First-principles data

| formula | case | functional | remark | result |
|---|---|---|---|---|
| a-InGaZnO$_4$ (cooling rate 3 K/ps) | Zn atom (bonded to 5 O; to 4 O without the defect; 3.68 Å from the defect) at an O vacancy holding two H (charge +2; as one H on metal and a hydroxyl; the missing O was bonded to 2 In, 1 Ga and 1 Zn; nearest metals Ga at 1.9 Å, Zn at 2.1 Å, In at 2.3 Å, In at 2.5 Å and Zn at 3.3 Å) | LAK on r²SCAN geometries | such values missed their lab check; a learned potential made the glass | ⁶⁷Zn C_Q 32.6 MHz |
| low quartz (silicon dioxide) | Ag interstitial, in its lowest form at each charge | HSE06 hybrid DFT | a doubtful state; not checked against measurements | (+/-) level relative to the valence band maximum 5.51 eV; pressure coefficient of ε(+1/-1) − E$_V$ 96 meV/GPa; d[E$_C$ − ε(+1/-1)]/dP 9 meV/GPa |